First-principles data

compound, space group, theory, bulk modulus K [GPa]
CoAl4, I4/mmm, DFT-r2SCAN, 116